Q: What does r²SCAN+rVV10 give for Au3CsSe2 [#164]?
A: The low-frequency dielectric constant is 8.1.

Task: estimate the r²SCAN result for Lu2TeS2 [#166].
Answer: low-frequency dielectric constant 11.8

Q: What does r²SCAN+rVV10 give for PdGeS [#29]?
A: The low-frequency dielectric constant is 28.5.

Q: What does HSE give for Mg2GeO4 [Pnma]?
A: The low-frequency dielectric constant is 7.7.

Q: What does r²SCAN+rVV10 give for LaO(ClO2) [Pcca]?
A: The low-frequency dielectric constant is 9.5.

Task: estimate the r²SCAN result for Li3In3W2O12 [R3].
Answer: low-frequency dielectric constant 24.2

Q: What does GGA-PBEsol give for AcCsO2 [#160]?
A: The low-frequency dielectric constant is 19.3.

Q: What does r²SCAN+rVV10 give for Li2PO2N [#36]?
A: The low-frequency dielectric constant is 6.2.